Ag2Al2SnS6 (C2/m), at 300 K
functional: r2SCAN
median free path (heat carriers): 16 nm
median speed (heat carriers): 2.7 km/s
median lifetime (heat carriers): 5.3 ps

Ni-Pd compound Ni2Pd3 (C2/c)
functional: r2SCAN + spin-orbit coupling
magnetic anisotropy constant: 0.036 MJ/m³
magnetic anisotropy energy: 0.0077 meV per magnetic atom

In2TeSe (P-6m2)
functional: r2SCAN + spin-orbit coupling
remark: The undoped crystal's own electrons and holes change the coefficient by 10 μV/K or more up to 10¹⁸ per cm³ at 600 K and up to 10¹⁹ at 900 K, and the second set's often at heavier doping and lower temperature too. Those values, of which some even have their sign reversed, hang on the gap, and on giving electrons and holes the same relaxation time. r2SCAN usually makes a gap too narrow. HSE06 gives these bands a gap of 0.59 eV
undoped Seebeck coefficient (c, 300 K): 12 μV/K
undoped Seebeck coefficient (c, 600 K): 22 μV/K
undoped Seebeck coefficient (c, 900 K): 35 μV/K

Co21B6Sb2 (Fm-3m)
functional: r2SCAN
permittivity at 633 nm (ε1): -1.1

barium manganese ruthenium oxide (BaMnRuO6) (P312)
functional: r2SCAN
Curie temperature: 106 K
mean field temperature: 265 K
Curie Weiss temperature: -158 K
magnon bandwidth: 73 meV

potassium silver iridium bromide (K2AgIrBr6) (R-3), 193Ir Mössbauer spectrum
functional: r2SCAN+rVV10
quadrupole splitting (Ir): -0.34 mm/s
field gradient Vzz (Ir): -2.19 ×10²¹ V/m²
field gradient's asymmetry (Ir): 0.00

6H-zinc monosulfide, free holes
functional: HSE06 + spin-orbit coupling
Seebeck coefficient at 600 K (doping 1e+18 per cm³): 657 μV/K
Seebeck coefficient at 600 K (doping 1e+19 per cm³): 459 μV/K
Seebeck coefficient at 600 K (doping 1e+20 per cm³): 267 μV/K
Seebeck coefficient at 600 K (doping 1e+21 per cm³): 111 μV/K

SrZnSi (P63/mmc), electrons
functional: r2SCAN + spin-orbit coupling
remark: The undoped crystal's own electrons and holes change the coefficient by 10 μV/K or more up to 10²¹ per cm³ at 300 K, up to 10²¹ at 600 K and up to 10²¹ at 900 K, and the second set's often at heavier doping and lower temperature too. Those values hang on the overlap, and on giving electrons and holes the same relaxation time. r2SCAN can close a real gap. HSE06 gives these bands no gap
Seebeck coefficient at 900 K (doping 1e+18 per cm³): -7 μV/K
Seebeck coefficient at 900 K (doping 1e+19 per cm³): -8 μV/K

α-PbO2-type titanium(IV) oxide, O_i center, in the growth that favours it most
functional: r2SCAN with HSE06 band edges
formation energy with Fermi level at valence band top (charge +2): 1.04 eV

barium yttrium copper selenide (BaYCuSe3) (Cmcm)
functional: r2SCAN + spin-orbit coupling
remark: The undoped crystal's own electrons and holes change the coefficient by 10 μV/K or more up to 10¹⁸ per cm³ at 900 K, and the second set's often at heavier doping and lower temperature too. Those values hang on the gap, and on giving electrons and holes the same relaxation time. r2SCAN usually makes a gap too narrow. HSE06 gives these bands a gap of 1.68 eV
undoped Seebeck coefficient (c, 600 K): -9 μV/K

Ta6O13(TeO3)2 (P63/m), W_Ta center
functional: r2SCAN+rVV10 with HSE06 band edges
transition level above valence band (+1/0): 3.27 eV
transition level below conduction band (+1/0): 1.06 eV
transition level above valence band (0/-1): 3.76 eV
transition level below conduction band (0/-1): 0.57 eV

Ag-Au-Ga compound Ag6Au2Ga (C2/m), 197Au Mössbauer spectrum
functional: r2SCAN
quadrupole splitting (Au): -0.30 mm/s
field gradient Vzz (Au): -2.81 ×10²¹ V/m²
field gradient's asymmetry (Au): 0.12

2D heterostructure GeS/PdS2
functional: r2SCAN+rVV10
interface dipole: -0.034 eV

lead bismuth selenide (Pb2Bi2Se5) (P-3m1), electrons in the conduction band
functional: HSE06 + spin-orbit coupling
Seebeck coefficient at 900 K (doping 1e+18 per cm³): 11 μV/K

Sr2Si5N8 (Pmn21)
functional: r2SCAN
hole polaron mass: 3.9 m_e

La4IrAg2 (C2/m)
functional: r2SCAN
energy above hull: 53 meV/atom
cohesive energy: 4.48 eV/atom
states at Fermi level: 0.88 per eV per atom
unenhanced Sommerfeld coefficient: 14.42 mJ/(mol K²)
density: 7.33 g/cm³
formation energy with spin-orbit coupling: -0.391 eV/atom

samarium iridium boride (SmIr3B2) (P6/mmm), free holes
functional: HSE06
Seebeck coefficient at 900 K (doping 1e+18 per cm³): -15 μV/K
Seebeck coefficient at 900 K (doping 1e+19 per cm³): -15 μV/K
Seebeck coefficient at 900 K (doping 1e+20 per cm³): -15 μV/K
Seebeck coefficient at 900 K (doping 1e+21 per cm³): -14 μV/K

MgTe2O5 (Pbcn), Fe_Mg center, in the growth that favours it most
functional: r2SCAN with HSE06 band edges
remark: further charges may be stable
formation energy with Fermi level at valence band top (charge +1): -1.03 eV
formation energy with Fermi level at valence band top (charge 0): 0.64 eV

Co-Pt compound CoPt2 (Cmcm)
functional: r2SCAN
mean Bader charge (Co): 0.68 e
mean Bader charge (Pt): -0.34 e

C18H14BrNO2 (P-1)
functional: r2SCAN+rVV10 shifted to the HSE06 gap
Abbe number: 6.8

rhombohedral LaAlO3 (R-3c), N on O's site next to a vacancy of O
functional: HSE06
remark: N_O–v_O(+5) may not be converged
metastable transition level above valence band (+5/+4): 1.02 eV
metastable transition level below conduction band (+5/+4): 4.44 eV

lithiowodginite (LiTa3O8), W_Ta center, site 4e at 0 0.67 0.25
functional: r2SCAN with HSE06 band edges
transition level above valence band (+1/0): 3.80 eV
transition level below conduction band (+1/0): 1.14 eV
transition level above valence band (0/-1): 4.16 eV
transition level below conduction band (0/-1): 0.78 eV
transition level above valence band (-1/-2): 4.69 eV
transition level below conduction band (-1/-2): 0.25 eV

Ag6SbAsS6 (R3)
functional: r2SCAN
rms displacement along one axis at 298 K (Ag): 0.242 Å
rms displacement along one axis at 298 K (Sb): 0.143 Å
rms displacement along one axis at 298 K (As): 0.140 Å
rms displacement along one axis at 298 K (S): 0.154 Å

Y4Cu2AuSb8 (I-42m)
functional: r2SCAN
elastic constant (C12): 56.6 GPa
elastic constant (C44): 22.9 GPa